r2SCAN+rVV10 run on free-standing (001) slab of polar orthorhombic (Pca21) HfO2 with 6 cation layers, polar axis c, with 1 H2O taken up on each face per 26 Å² cell, faces named by its polarization as cut (remark: not checked against measurements; the film left that phase as it relaxed, and what it became depends on the search; sensitive to the arrangement of H) finished: vacuum level (VL) offset of the +P face with respect to the −P face = -0.47 eV
r2SCAN+rVV10 run on a free-standing (011) film of 8 cation layers cut from polar orthorhombic (Pca21) ZrO2, polar axis c, with 3 × (O replaced by NH) on each face per 38 Å² cell (remark: not checked against measurements; sensitive to the arrangement of H) finished: vacuum level (VL) offset of the +P face with respect to the −P face = -0.45 eV
LDA on r2SCAN+rVV10 geometries run on free-standing (011) slab of polar orthorhombic (Pca21) Hf0.5Zr0.5O2 with 12 cation layers, polar axis c, Hf and Zr in alternate planes, bare (remark: not checked against measurements; it may have no barrier to the lower form; only metastable) finished: vacuum level (VL) offset of the +P face with respect to the −P face = -2.70 eV